Calculated properties

Compound, Symmetry, System, experiment, Theory, Remark, Result
ZnTa2O6, P42/mnm, -, ZnTa2O6 (Pbcn): band gap = 4.36 eV, r²SCANh, -, calculated widest band gap in the vicinity of the Fermi level 4.321 eV; calculated HOMO-LUMO gap 4.321 eV
Sr4P2ClBr, P2/m, "neutral P vacancy (site 2 of 2), 32-atom cell", -, DD-RSH-CAM, -, calculated widest band gap in the vicinity of the Fermi level 1.193 eV; calculated HOMO-LUMO gap 0.000 eV
IrCs3O4, I4/mmm, "substitutional Pt impurity at the Ir site, 1 in 4", -, HISS, -, calculated widest band gap in the vicinity of the Fermi level 2.231 eV; calculated HOMO-LUMO gap 2.231 eV; total magnetic moment per cell 9 μB; largest on-site spin moment 1.089 μB
ordered AlAs0.8Sb0.2, Imm2, "neutral Li at an interstitial site, 30-atom cell", -, SG4, -, calculated widest band gap in the vicinity of the Fermi level 0.587 eV; calculated HOMO-LUMO gap 0.000 eV
ordered MoS1.5Te0.5, Pmm2, -, -, DD-RSH-CAM, -, calculated widest band gap in the vicinity of the Fermi level 0.809 eV; calculated HOMO-LUMO gap 0.809 eV
BiYMg2O6, R3, -, -, DD-r²SCANH, doubtful, calculated widest band gap in the vicinity of the Fermi level 4.321 eV
LaCrO4, P21/c, "Cl substituting for O (site 1 of 4), 1 in 16", -, r²SCAN+rVV10, -, calculated widest band gap in the vicinity of the Fermi level 1.381 eV; calculated HOMO-LUMO gap 0.000 eV
AlIrRuZr, F-43m, "substitutional Co impurity at the Ru site, 1 in 8", -, HSE06, -, calculated widest band gap in the vicinity of the Fermi level 0.503 eV; calculated HOMO-LUMO gap 0.000 eV; total magnetic moment per cell 1 μB; largest on-site spin moment 1.667 μB
Fr2HCl, R-3m, "substitutional Ba impurity at the Fr site, 1 in 14", -, HSE06, -, calculated widest band gap in the vicinity of the Fermi level 3.156 eV; largest on-site spin moment 0.014 μB
AlLuO3, Imma, -, -, DD-r²SCANH, -, calculated widest band gap in the vicinity of the Fermi level 7.508 eV; calculated HOMO-LUMO gap 7.508 eV
AlGaSeS, P-3m1, "neutral S vacancy, 32-atom cell", -, MN12-SX, "doubtful: the cell, or its vacuum, may be too small for this result", calculated widest band gap in the vicinity of the Fermi level 1.386 eV; calculated HOMO-LUMO gap 1.386 eV
glaserite-type Ru2NaRb3O8, -, "neutral O vacancy (2-fold site), 42-atom cell", -, r²SCAN+D3(BJ)-ATM, -, calculated widest band gap in the vicinity of the Fermi level 1.103 eV; calculated HOMO-LUMO gap 1.103 eV